Calculated properties

Q: What does the RPA on a reaction (on r2SCAN's orbitals, with some energies from r2SCAN+rVV10) give for Sc2GeTe4 (R-3m, No. 166) (reaction: release_Te) (remark: with the correction of another form of a product)?
A: The random-phase approximation (RPA) energy to liberate solid tellurium is -0.53 eV per Te atom.